wurtz-stannite Cu2MgS4Si, interstitial H atom by the study of a defect (r²SCAN, against HSE06's band edges) => ΔHf of the defect at EF = E_VBM + Eg/2 in its most favorable growth limit 1.81 eV
tetragonal ordered Cd0.75Zn0.25Te [I-42m], interstitial Pd atom by the study of a defect (r²SCAN, against HSE06's band edges) => ΔHf of the defect at EF = E_VBM + Eg/2 in its most favorable growth limit 1.19 eV, interstitial formation energy at mid-gap (elemental reference) 0.77 eV
enargite-type copper selenophosphate, interstitial O atom by the study of a defect (r²SCAN, against HSE06's band edges) => ΔHf of the defect at EF = E_VBM + Eg/2 in its most favorable growth limit 2.16 eV, interstitial formation energy at mid-gap (elemental reference) -0.63 eV
rhombohedral In2O6SnZn [R3], Ni at the Sn position by the study of a defect (r²SCAN, against HSE06's band edges) => ΔHf of the defect at EF = E_VBM + Eg/2 in its most favorable growth limit 1.35 eV
rhombohedral IrO6Sc3 [R-3], interstitial H atom by the study of a defect (r²SCAN, against HSE06's band edges) => ΔHf of the defect at EF = E_VBM + Eg/2 in its most favorable growth limit 1.98 eV
(NO2)AsF6 [C2/m], Mo on As's site by the study of a defect (r²SCAN+rVV10, against HSE06's band edges) => ΔHf of the defect at EF = E_VBM + Eg/2 in its most favorable growth limit 1.63 eV
monoclinic Cu2S2Se2SiZn [C2], Mo at the Cu position by the study of a defect (r²SCAN, against HSE06's band edges) => ΔHf of the defect at EF = E_VBM + Eg/2 in its most favorable growth limit 3.73 eV
stannite-type Cu2HgSnTe4, interstitial F atom by the study of a defect (r²SCAN, against HSE06's band edges) => ΔHf of the defect at EF = E_VBM + Eg/2 in its most favorable growth limit 1.13 eV, interstitial formation energy at mid-gap (elemental reference) -2.24 eV
orthorhombic Cu2KS4V [Ama2], Ni at the Cu position by the study of a defect (r²SCAN, against HSE06's band edges) => ΔHf of the defect at EF = E_VBM + Eg/2 in its most favorable growth limit 0.08 eV
orthorhombic hafnium carbodiimide [Pbcn], B at the C position by the study of a defect (r²SCAN, against HSE06's band edges, with one trapped carrier's self-interaction removed) => ΔHf of the defect at EF = E_VBM + Eg/2 in its most favorable growth limit 2.19 eV
cubic Bi4Cu3La3 [I-43d], interstitial Zn atom by the study of a defect (r²SCAN+rVV10, against HSE06's band edges) => ΔHf of the defect at EF = E_VBM + Eg/2 in its most favorable growth limit 2.35 eV, interstitial formation energy at mid-gap (elemental reference) 2.05 eV
layered perovskite distrontium titanate, vanadium at the Ti position by the study of a defect (r²SCAN, against HSE06's band edges) => ΔHf of the defect at EF = E_VBM + Eg/2 in its most favorable growth limit -0.58 eV, defect formation energy E_f (most stable site, EF at mid-gap, growth conditions favoring the defect) -0.58 eV
X2-yttrium oxyorthosilicate, Sb at the Si position by the study of a defect (r²SCAN, against HSE06's band edges) => ΔHf of the defect at EF = E_VBM + Eg/2 in its most favorable growth limit 2.50 eV
LiNbO3-type zinc tin trioxide, interstitial Be atom by the study of a defect (r²SCAN, against HSE06's band edges) => ΔHf of the defect at EF = E_VBM + Eg/2 in its most favorable growth limit -0.38 eV, interstitial formation energy at mid-gap (elemental reference) -3.53 eV
orthorhombic CaZrO3 [Pnma], interstitial Co by the study of a defect (r²SCAN, against HSE06's band edges) => ΔHf of the defect at EF = E_VBM + Eg/2 in its most favorable growth limit 2.73 eV, interstitial formation energy at mid-gap (elemental reference) 2.73 eV
trigonal hafnium molybdate [P-31c], As at the Mo position by the study of a defect (r²SCAN+rVV10, against HSE06's band edges) => ΔHf of the defect at EF = E_VBM + Eg/2 in its most favorable growth limit 1.29 eV
β-iron tetraphosphide, interstitial Co atom by the study of a defect (r²SCAN, against HSE06's band edges) => ΔHf of the defect at EF = E_VBM + Eg/2 in its most favorable growth limit 2.81 eV, interstitial formation energy at mid-gap (elemental reference) 1.47 eV
orthorhombic Ag2GeSTe2 [Cmc21], interstitial Co atom by the study of a defect (r²SCAN+rVV10, against HSE06's band edges) => ΔHf of the defect at EF = E_VBM + Eg/2 in its most favorable growth limit 1.65 eV, interstitial formation energy at mid-gap (elemental reference) 0.87 eV
monoclinic INdO5 [C2/c], Zr at the Nd position by the study of a defect (r²SCAN, against HSE06's band edges) => ΔHf of the defect at EF = E_VBM + Eg/2 in its most favorable growth limit 1.05 eV, defect formation energy E_f (most stable site, EF at mid-gap, growth conditions favoring the defect) 1.05 eV
orthorhombic Al2N3Y [Cmc21], interstitial Be atom by the study of a defect (r²SCAN, against HSE06's band edges) => ΔHf of the defect at EF = E_VBM + Eg/2 in its most favorable growth limit 0.64 eV, interstitial formation energy at mid-gap (elemental reference) 0.51 eV
PdGe64 [R-3m], interstitial O by the study of a defect (r²SCAN, against HSE06's band edges) => ΔHf of the defect at EF = E_VBM + Eg/2 in its most favorable growth limit 0.97 eV, interstitial formation energy at mid-gap (elemental reference) -1.76 eV
monoclinic Ga4O8Ti [C2/m], interstitial Cl atom by the study of a defect (r²SCAN, against HSE06's band edges) => ΔHf of the defect at EF = E_VBM + Eg/2 in its most favorable growth limit 3.03 eV, mid-gap formation enthalpy ΔHf of the Cl interstitial (Δμ_Cl = 0 relative to the element) 1.83 eV
LuTaO4 [P2/c], Na on Lu's site by the study of a defect (r²SCAN, against HSE06's band edges, with one trapped carrier's self-interaction removed) => ΔHf of the defect at EF = E_VBM + Eg/2 in its most favorable growth limit 0.62 eV
tetragonal ordered MgTe0.25Se0.5S0.25 [P-4m2], Si at the Te position by the study of a defect (r²SCAN+rVV10, against HSE06's band edges) => ΔHf of the defect at EF = E_VBM + Eg/2 in its most favorable growth limit 2.27 eV
tetragonal BeGe2N4Zn [I-4], Rh at the Ge position by the study of a defect (r²SCAN, against HSE06's band edges) => ΔHf of the defect at EF = E_VBM + Eg/2 in its most favorable growth limit 5.94 eV, defect formation energy E_f (most stable site, EF at mid-gap, growth conditions favoring the defect) 5.94 eV
monoclinic lutetium digermanate [C2/m], Lu on the Ge site by the study of a defect (r²SCAN, against HSE06's band edges, with one trapped carrier's self-interaction removed) => ΔHf of the defect at EF = E_VBM + Eg/2 in its most favorable growth limit 1.99 eV
FeSi-type ruthenium monosilicide [P213], interstitial H atom by the study of a defect (r²SCAN, against HSE06's band edges) => ΔHf of the defect at EF = E_VBM + Eg/2 in its most favorable growth limit 1.48 eV
monoclinic tetraboron carbide [Cm], Pt at the B position by the study of a defect (r²SCAN, against HSE06's band edges) => ΔHf of the defect at EF = E_VBM + Eg/2 in its most favorable growth limit 5.19 eV
Mg5ZnN4 [Pmmn], interstitial Cl by the study of a defect (r²SCAN, against HSE06's band edges, with one trapped carrier's self-interaction removed) => ΔHf of the defect at EF = E_VBM + Eg/2 in its most favorable growth limit 3.89 eV, interstitial formation energy at mid-gap (elemental reference) 1.27 eV
Cu2CdGeSe2S2 [C2], P on S's site by the study of a defect (r²SCAN, against HSE06's band edges) => ΔHf of the defect at EF = E_VBM + Eg/2 in its most favorable growth limit 0.91 eV
β-Ga2O3 [C2/m], N on O's site by the study of a defect (r²SCAN, against HSE06's band edges) => ΔHf of the defect at EF = E_VBM + Eg/2 in its most favorable growth limit 1.99 eV
tetragonal ordered Mg0.2Cd0.8Se [I-4], interstitial O atom by the study of a defect (r²SCAN+rVV10, against HSE06's band edges) => ΔHf of the defect at EF = E_VBM + Eg/2 in its most favorable growth limit 2.84 eV, interstitial formation energy at mid-gap (elemental reference) -0.34 eV